Q: What does DFT (PBE) give for AlGaN4Sc2 (space group Cm, No. 8) ((001)-plane biaxial strain: -3%)?
A: The a is 9.918 Å, the b lattice parameter is 2.992 Å, the c-axis lattice parameter is 5.511 Å, the D_calc is 4.968 g/cm³, the nearest-neighbor distance averaged over all atoms is 2.069 Å and the shortest N–neighbor distance in the first coordination shell is 2.020 Å.

Q: What does MACE-MPA-0 (machine-learned potential) give for Fe2Mn2N (space group Pmma, No. 51)?
A: The enthalpy of formation is -0.14 eV atom⁻¹.